crystal  symmetry  case  method  remark  result
Mo2RhPt  Pmm2  -1.6% biaxial strain in the (100) plane  RPBE  doubtful  average v_F 4.263 10⁵ m/s
ZnMg2O3  P-3m1  -  PBEsol  -  orientationally averaged effective hole mass (harmonic average) 1.064 m0
MoSSe  -  freestanding sheet  PBEsol  doubtful  electron affinity χ 3.61 eV
AlScN2  R-3m  -  HSE06  -  calculated band-gap energy 1.92 eV